Simulation summary

crystal, system, method, remark, mean bond length of Nb [Å], shortest bond of Nb [Å], effective coordination number of Nb, largest displacement of Nb from its ideal site [Å], largest displacement of O from its ideal site [Å]
perovskite BaTiO3 with 1 Ba replaced by Na and 1 Ti by Nb in a supercell of 8 formula units, "one quasi-random cell, stress-free, space group R3m", r²SCAN+rVV10, not checked against measurements, 1.993, 1.952, 5.9, 0.11, 0.04